First-principles data

compound	case	theory	remark	total electron impact ionisation cross-section at 12 eV [Å²]	total electron impact ionisation cross-section at 15 eV [Å²]	total electron impact ionisation cross-section at 20 eV [Å²]	total electron impact ionisation cross-section at 30 eV [Å²]	total electron impact ionisation cross-section at 50 eV [Å²]	total electron impact ionisation cross-section at 70 eV [Å²]
gaseous SnOCl	name: chlorooxotin	binary-encounter-Bethe (BEB) theory on G0W0 levels//ωB97X-D3(BJ)	not checked against measurements	0.266	1.59	3.78	6.53	8.60	8.92
gaseous GeF4(thf)	name: tetrafluoro(tetrahydrofuran)germanium	binary-encounter-Bethe (BEB) theory on G0W0 levels//ωB97X-D3(BJ)	not checked against measurements	0.0133	0.571	3.74	9.80	15.9	18.0
gaseous P2	name: diphosphorus	binary-encounter-Bethe (BEB) theory on G0W0 levels//ωB97X-D3(BJ)	not checked against measurements	0.733	2.19	4.23	6.56	7.73	7.57